Computed values

With DFT (r2SCAN), we obtain for Zr4InB2Se (P-6m2, no. 187) a V/N of 18.7 Å3/atom.
With DFT (PBEsol), we obtain for MnIn (P4/mmm, no. 123) a V/N of 16.3 Å3/atom.
With vdW-DF3-opt1, we obtain for Ag5SnSb (P4/mmm) a V/N of 20.3 Å3/atom.
With hybrid DFT (HSE06), we obtain for YRh2NiB (P4/mmm, no. 123) (uniaxial strain ∥ [100]: +2%) a V/N of 13.9 Å3/atom.